Calculated properties

crystal & space group & case & theory & remark & result \\
\hline
a-TiO$_2$ slab with 4.1 surface OH per nm² & - & reaction O-[C4H12NSi]* + MoCl5 → O-MoCl4* + [C4H12NSi]Cl* at a full inhibitor layer of bis(dimethylamino)dimethylsilane (bound by SiMe2(NMe2)2 + H* → SiC4H12N* + C2H7N; 2.0 per nm²), 1.46 nm² cell, gas at 10 Pa & transition-state theory on HSE06-D3(BJ)//r2SCAN+rVV10 & not checked against measurements; its electronic state is in doubt; one patch of a glass that a learned potential made; the adsorbed precursor is ionized, so this holds only at about one per cell; with estimated vibrations & log10 of the rate constant of the reaction from the adsorbed state in s⁻¹ (400 °C) 7.1 \\
ordered InAs$_{0.25}$P$_{0.75}$ & P$\bar{4}$3m & chlorine in an interstitial position, an ordered alloy & r2SCAN+rVV10 with HSE06 band edges & a lower state may be missing & highest stable charge 1 e; lowest stable charge -1 e \\
H interstitial in amorphous Ga-Zn-O (Ga:Zn = 1:2) & - & 156-atom sample no. 6 & HISS + transition-state theory with r2SCAN prefactors & a learned potential made the glass; the activation energy is too high, to judge by measurements; a lower path may be missing & activation energy of the defect's diffusivity (charge +1, 100 to 400 °C) 1.27 eV; log10 of the diffusivity's Arrhenius prefactor in cm²/s (charge +1, 100 to 400 °C) -1.0 \\
single-atom Cl adsorbate on the Si termination of tetragonal MoSi$_2$(112) & - & - & rev-vdW-DF2 & - & zero-point energy change on adsorption 0.03 eV; net Bader charge on the adsorbate -0.74 e; work function change on adsorption (one adsorbate per 1.24 nm²) 0.27 eV; highest harmonic wavenumber of the adsorbate 313 cm-1 \\
amorphous In-Ga oxide (In:Ga = 2:1) & - & In atom (bonded to 6 O; to 7 O without the defect; 2.64 Å from the defect) at an O vacancy (charge 0; the missing O was bonded to 4 In; nearest metals In at 1.9 Å, In at 2.1 Å, In at 2.2 Å, In at 2.6 Å and In at 3.6 Å) & HSE06 on r2SCAN geometries & such values missed their lab check, which had only other elements; a learned potential made the glass; it may ionize in a larger cell & quadrupole coupling C_Q of ¹¹⁵In -241 MHz \\
free-standing (010) slab of polar orthorhombic (Pca21) Hf$_{0.5}$Zr$_{0.5}$O$_2$ with 6 cation layers & - & polar axis c, Hf and Zr in alternate planes, with 1 HF taken up on each face per 27 Å² cell & r2SCAN on r2SCAN+rVV10 geometries & not checked against measurements & surface energy (mean of both faces, relative to the crystal and free HF at 0 K) 0.5 J/m2; energy relative to the bulk monoclinic (P21/c) phase and free HF at 0 K 197.6 meV per cation; energy of the crystal that it was cut from relative to the bulk monoclinic (P21/c) phase 54.6 meV per cation; energy change from the bare film (per HF taken up, negative if favorable) -2.394 eV \\
Ge–Ge bond rupture on H₂O attack in aqueous medium (germanium represented by the cluster Ge(GeH$_3$)$_3$–GeH$_3$) & - & 3 further explicit waters, in pure water, direct path with no adduct & ωB97M-V/SMD//B3LYP-D4 & this method missed its lab check; the change with temperature is unreliable; rough, as its top isn't a saddle; ωB97M-V's barriers for Ge and SiGe are far above those from measured etch rates & Gibbs energy barrier at 80 °C (largest rise from the reactants or any minimum reached first) 192.2 kJ/mol; log10 of the Eyring rate per bond in s⁻¹ (80 °C, in pure water) -15.6; Gibbs energy barrier at 160 °C (largest rise from the reactants or any minimum reached first) 203.8 kJ/mol; log10 of the Eyring rate per bond in s⁻¹ (160 °C, in pure water) -11.6 \\
a-In–Ga–Zn–O with cation ratio In:Ga:Zn = 1:1:4 & - & Ga atom (bonded to 4 O at 1.79 to 1.91 Å), defect-free, quenched sample 2 & LAK on r2SCAN geometries & such values missed their lab check; a learned potential made the glass & quadrupole coupling C_Q of ⁷¹Ga -18.0 MHz \\
amorphous SiO2 with 4.1 OH per nm² & - & etch step (*O)3Si(OH) + HCl(g) + H2O(g) → (*O)3SiCl + H2O(g) + H2O(g) (HCl replacing OH, with H2O as the proton's relay), at a site where one Si atom starts bonded to O at 1.59, O at 1.61, O at 1.64, O at 1.65 Å, 1.45 nm² cell & RPBE//r2SCAN+rVV10 & r2SCAN+rVV10 missed its lab check on barriers; a higher saddle may lie on the way; one patch of a glass that a learned potential made; one site of one small amorphous model; the saddle covers only a later part of the step; the surface is metastable, as it has a lower form & activation barrier (from the adsorbed state) 1.18 eV; transition-state energy (relative to the separated reactants) 0.67 eV; overall barrier (largest rise from any state to a later one, desorption included) 1.18 eV \\
a-In–Ga–Zn–O with cation ratio In:Ga:Zn = 2:1:2 & - & O atom (neighbours Zn at 1.90 Å (which has 4 O), Zn at 2.05 Å (4 O), In at 2.14 Å (6 O); 2.98 Å from the defect) at an O vacancy (charge +2; the missing O was bonded to 1 In, 1 Ga and 1 Zn; nearest metals Zn at 2.3 Å, Ga at 2.7 Å, In at 3.0 Å, In at 3.1 Å and Ga at 3.4 Å) & r2SCAN & not checked against measurements; a learned potential made the glass; without the cell's charged background, about 0.2 eV higher per unit of positive charge; with the core hole its sign may differ & initial-state O 1s binding-energy shift (relative to its element's mean in the defect-free film) -0.43 eV; initial-state O 1s binding-energy shift (relative to the same atom without the defect) -0.47 eV \\
fluorinated α-Al2O3(0001), with 15.3 F per nm² & - & reaction Al(en)* + 3 F* → Al vacancy + AlF3(en)(g) (en = ethylenediamine) at a top Al atom (originally bonded to 3 O and 3 F), 1.37 nm² cell & HSE06-D3(BJ)//r2SCAN+rVV10 & not checked against measurements & desorption energy of the etch product 3.03 eV \\
ZrO$_2$/SiO$_2$ gate stack on Si(001) & - & Si atom (bonded to 4 O at 1.60 to 1.67 Å; 2.6 Å into the amorphous SiO2 from the SiO2/ZrO2 interface nearest the channel's lower face) in a stack & PBEsol ΔSCF on HSE06 geometries & atoms' shifts narrowly missed their lab check; one small model of the interface; the frozen core made Si's shifts 12% too large in test molecules; includes this model's interface dipole & core-level Si 2p binding-energy shift (relative to the mean line inside the Si) 4.21 eV; initial-state part of the Si 2p shift (relative to the mean line inside the Si) 2.22 eV; final-state (screening) part of the Si 2p shift (relative to the mean line inside the Si) 1.99 eV \\
the gas-phase reaction MgMe2 + NH3 → MgMe(NH2) + CH4 & - & - & transition-state theory on PBE0-D3(BJ) & not checked against measurements; the barrier from the reactants' complex may be much higher & log10 of the rate per molecule in s⁻¹ under 100 Pa of the co-reactant (200 °C) 2.9; log10 of the rate per molecule in s⁻¹ under 100 Pa of the co-reactant (300 °C) 3.0; log10 of the rate per molecule in s⁻¹ under 100 Pa of the co-reactant (400 °C) 3.1 \\
rutile TiO2 & - & (110) film strained 25% of the way to the lattice of RuO2, space group Cmm2, the ideal rutile cell's axes a ≤ b, single domain at 0 K and fixed strain & PBEsol & the same calculation in r2SCAN+rVV10 missed its lab check; functionals disagree on whether it's polar; the cell is polar, so this may be a frozen ferroelectric's response; its symmetry isn't settled; undoped rutile TiO2 comes out much too soft & permittivity between fields of ±1 MV/cm (normal to the film) 276; polarization induced by 1 MV/cm (normal to the film) 24.35 μC/cm²; energy density stored at 1 MV/cm (normal to the film) 8.41 J/cm³ \\
baddeleyite (zirconia) & - & complex of hydrogen in an interstitial position and an oxygen-site vacancy, charge 0, at a 3-fold site of O, C1 symmetry, local vibrational mode: the highest of 2 & PBEsol at r2SCAN's lattice & the H fills the vacancy & harmonic wavenumber 1342 cm-1 \\
germanium replacing one host atom in the outermost plane of the palladium (100) surface & - & - & RPBE on rescaled rev-vdW-DF2 geometries & the same calculation in rev-vdW-DF2 missed its lab check on pure metals & substitution energy (Ge taken from solid Ge, Pd returned to solid Pd) -1.86 eV; segregation energy (from the like site 3.9 Å deep, negative if this site is favored) -0.22 eV \\
Si_ad on Si-terminated C40-NbSi$_2$(10$\bar{1}$0) & - & top atoms shifted to the lowest form found in the cut's own cell & r2SCAN & not checked against measurements & Vineyard attempt frequency (along [010]) 5.8 THz; magnitude of the saddle's imaginary frequency (along [010]) 2.3 THz \\
Sr$_2$Rh & Fm$\bar{3}$m & r2SCAN structure & PBEsol & the lattice has imaginary phonons at 295 K in one or more functionals & product ρλ of resistivity and mean free path (constant mean free path) 16.8 ×10⁻¹⁶ Ω m² \\
IGZO (InGaZnO$_4$) & P2/m & substitutional antimony impurity at the gallium site, Ga and Zn ordered in rows, charge +1, spin 1/2, about Cs symmetry, nucleus: O with 1 Ga at 1.88 Å, 1 Sb at 2.02 Å and 1 Zn at 2.03 Å, 2.02 Å from the atom with the most spin, mean of 2 alike & PBEsol on HSE06 geometries & this charge is never the stable one & isotropic ¹⁷O hyperfine coupling a -142 MHz; axial ¹⁷O hyperfine coupling b (A∥ = a + 2b) -17.6 MHz; quadrupole coupling eQVzz/h of ¹⁷O 5.27 MHz; net spin on the atom (in its Voronoi cell) 0.126 electrons \\
Ga-Zn-O in the amorphous phase (Ga:Zn at. ratio 2:1) & - & Ga atom (bonded to 5 O; 3.87 Å from the defect) at an O vacancy holding one H (charge -1; as H on metal; the missing O was bonded to 2 Ga and 2 Zn; nearest metals Ga at 1.1 Å, Ga at 1.7 Å, Zn at 2.5 Å, Ga at 3.2 Å and Zn at 3.4 Å) & LAK on r2SCAN geometries & such values missed their lab check; a learned potential made the glass; metals trap two of the electrons, and in HSE06 such forms are almost never as stable as charge +1; includes a lasting rearrangement of the glass; the sign means little, as η is near 1 & quadrupole coupling C_Q of ⁷¹Ga 4.7 MHz \\
C on Se's site in free-standing monolayer 1T-HfSe2 & - & - & dielectric-dependent range-separated hybrid r2SCAN & a charge is only barely stable & most stable charge with Fermi level in mid gap -2 e; highest stable charge 2 e; lowest stable charge -2 e \\
supported Ru_5 cluster on a single layer of WS$_2$ & - & unreacted with the surface & r2SCAN+rVV10 & this method missed its lab check; the flat form isn't level & energy of the heaped or upright form less the flat-lying form -1.62 eV \\
the gas-phase dissociative electron attachment e⁻ + MoCp(allyl) → Mo(allyl)⁻ + Cp & - & - & B2GP-PLYP-D3(BJ)//ωB97X-D3(BJ) & not checked against measurements; a ground state's spin is unsure & thermochemical threshold energy at 0 K 3.83 eV \\
4-atom Ir cluster on CH$_3$-terminated Si(111), with one CH$_3$ per top-layer Si atom & - & lowest form found, unreacted with the surface & rev-vdW-DF2 & the same calculation in r2SCAN+rVV10 missed its lab check; rests on an intact structure that is metastable against reacting with the surface & energy to split into adsorbed clusters of 2 and 2 atoms 4.87 eV \\
clean (110) surface of molybdenum & - & reaction Mo(NtBu)2(NMe2)2 → Mo(NtBu)2(NMe2)* + NMe2* (Mo(NtBu)2(NMe2)2 = bis(tert-butylimido)bis(dimethylamido)molybdenum) at a full inhibitor layer of aniline (bound by aniline → C6H6N* + ½ H2; 2.6 per nm²), 1.54 nm² cell & optB88-vdW//r2SCAN+rVV10 & not checked against measurements; from a constrained structure, not a true saddle & transition-state energy (relative to the separated reactants) 2.31 eV; activation barrier (from the adsorbed state) 3.39 eV; shift of the transition-state energy by the inhibitor (inhibited less uninhibited surface, each at its best site) 6.33 eV \\
(0001) surface of wurtzite CoO bearing 5.7 bridging OH groups per square nanometre, representing cobalt native oxide & - & reaction MoCl5 → MoCl4* + Cl* at a full inhibitor layer of acetic acid (bound by AcOH + OH* → C2H3O2* + H2O; 5.7 per nm²), 1.40 nm² cell, gas at 10 Pa & transition-state theory on r2SCAN+rVV10 & not checked against measurements; a higher saddle may lie on the way; a surface atom is drawn up, over an unknown barrier; from a constrained structure, not a true saddle; its electronic state is in doubt; the adsorbed precursor is ionized, so this holds only at about one per cell; the constraint may raise the top; with estimated vibrations & log10 of the net rate per site in s⁻¹, ignoring competing reactions (250 °C) -15.7; log10 of the net rate per site in s⁻¹, ignoring competing reactions (400 °C) -12.3; log10 of the net rate per site in s⁻¹, ignoring competing reactions (550 °C) -10.2 \\
Br–Au pair (neutral atoms, isolated) & - & lowest electronic state found, relative to the separate atoms & scalar-relativistic CCSD(T) & not checked against measurements & interaction energy (0.5 Å apart) 3271.3 eV; interaction energy (0.8 Å apart) 601.6 eV; interaction energy (0.9 Å apart) 369.0 eV; interaction energy (1 Å apart) 227.2 eV; interaction energy (1.1 Å apart) 141.0 eV; interaction energy (1.2 Å apart) 88.22 eV \\
antimony interstitial in amorphous Al$_2$O$_3$ & - & charge +1, Fermi level at mid-gap, mean over cells' lowest sites & HSE06 on r2SCAN geometries & not checked against measurements; a learned potential made the glass & solution energy (against a free Sb atom) 0.12 eV \\
gas-phase dissociative electron attachment e⁻ + TiCl(NMe2)2 → TiCl(NMe2) + NMe2⁻ & - & - & B2GP-PLYP-D3(BJ)//ωB97X-D3(BJ) & not checked against measurements & thermochemical threshold energy at 0 K 3.16 eV \\
an isolated pair of neutral Kr and Ir atoms & - & lowest electronic state found, classical scattering by the repulsive part of the potential, by centre-of-mass energy & scalar-relativistic ωB97M-V & not checked against measurements & momentum-transfer cross section (at 100 eV) 4.97 Å²; momentum-transfer cross section (at 300 eV) 3.25 Å²; momentum-transfer cross section (at 1000 eV) 1.86 Å²; momentum-transfer cross section (at 3000 eV) 1.02 Å² \\
Na$_2$In & C222$_1$ & r2SCAN structure, axes a < c < b & LAK + Boltzmann transport with a constant mean free path & the same calculation in r2SCAN missed its lab check; its Fermi surface is small, so slight doping could change this greatly & ordinary weak-field Hall coefficient at 295 K (negative if electron-like) (field along a) -71.2 ×10⁻¹⁰ m³/C; ordinary weak-field Hall coefficient at 295 K (negative if electron-like) (field along b) -170 ×10⁻¹⁰ m³/C; ordinary weak-field Hall coefficient at 295 K (negative if electron-like) (field along c) -228 ×10⁻¹⁰ m³/C; ordinary weak-field Hall coefficient at 295 K (negative if electron-like) (averaged over directions) -156 ×10⁻¹⁰ m³/C \\
the aqueous half-reaction [Sn(HPO4)(OH)4(H2O)]²⁻ + 2 H⁺ + 2 e⁻ ⇌ [Sn(HPO4)(OH)2]²⁻ + 3 H2O & - & ligand, in any protonation state: phosphate & r2SCAN-D4/SMD//B3LYP-D4 with 12 explicit outer waters & the method's mean absolute error on like measurements is 0.30 V & standard reduction potential vs SHE 0.01 V \\